With N12, we obtain for a Sn atom occupying an In lattice site (Sn_In) (site 1 of 3) in In3Sr5 (space group Fmmm) (1 in 12) a density of states within about 0.4 eV of the Fermi level of 1.007 states/eV per atom.

Calculations on Al2GaMn (space group I4/mmm) with PET-OMat-S (machine-learned potential) yield a lowest optical phonon at the zone centre (negative if imaginary) of 152.1 cm⁻¹.

With r2SCAN+SOC, we obtain for Ti3W (space group Cmcm) a density of states within about 0.2 eV of the Fermi level of 1.433 states/eV per atom.

With LDA, we obtain for the (110) Al5Fe3 surface (space group P4/mmm) (10.4 Å film) a magnetic moment of 0.28 μB per atom.

With r2SCAN, we obtain for ZnZr8N4 (space group P-1) a density of states within about 0.4 eV of the Fermi level of 0.540 states/eV per atom.

With HSE06, we obtain for BeNaP (space group P-6m2) a calculated band gap of 1.31 eV.

With PBEsol, we obtain for a neutral Rh vacancy (V_Rh) (12-fold site) in Rh5ZrP (space group P4/mmm) (28-atom cell, from the pure elements) a formation energy of 2.33 eV.

Calculations on NiRh2Pd2 (space group Cm) with r2SCAN yield a density of 11.40 g/cm³, a mean distance to the nearest neighbour of 2.650 Å, a lattice constant a of 8.527 Å, a lattice constant b of 3.795 Å, a lattice constant c of 6.035 Å and a β of the conventional cell of 134.6 °.

With PBEsol, we obtain for a (110) film of SrLa2 (about 8 Å thick, with Ca for the outermost Sr) a work function of 2.89 eV.

With r2SCAN, we obtain for CuIr2Zr3 (space group Cmmm) a lattice constant a of 4.562 Å, a lattice constant b of 13.78 Å, a lattice constant c of 3.369 Å, a density of 11.32 g/cm³, a mean distance to the nearest neighbour of 2.831 Å and a mean distance from Zr to its 8 nearest neighbours of 2.842 Å.

Calculations on the (100) surface of Pb3SeTe2 (space group P4/nmm) (11.3 Å film) with HSE06 (remark: doubtful) yield a surface energy of 0.27 J/m².

With WC, we obtain for a neutral Si-on-Sn antisite defect (Si_Sn) in ordered Nb2CSi0.5Sn0.5 (space group P-6m2) (32-atom cell, from the pure elements) (remark: doubtful: it includes the strain energy of another functional's geometry) a formation energy of 0.03 eV.